DFT results

1. CuAl2 [I4/mcm], randomly distributed substitutional S on Al sites, 11.9 per 100 lattice sites, or 18% of the Al sites: DFT (PBEsol) (remark: the lattice partly rebuilt itself on relaxing) minimum S–S nearest-neighbor distance 2.90 Å, minimum S–Cu nearest-neighbor distance 2.28 Å, minimum S–Al nearest-neighbor distance 2.28 Å, minimum Cu–Cu nearest-neighbor distance 2.36 Å, minimum Cu–Al nearest-neighbor distance 2.36 Å, minimum Al–Al nearest-neighbor distance 2.60 Å